Task: estimate the r2SCAN ΔSCF result for amorphous indium gallium oxide with an atomic In:Ga ratio of 2:1 (quenched, defect-free, sample ID 6) (remark: such values missed their lab check; a learned potential made the glass).
Answer: offset of the average oxygen 1s minus indium 3d binding-energy difference from the crystalline In<sub>2</sub>O<sub>3</sub> value -0.05 eV and Δ(ΔBE) vs. crystalline β-Ga<sub>2</sub>O<sub>3</sub> (mean O 1s BE minus mean Ga 2p BE) -0.43 eV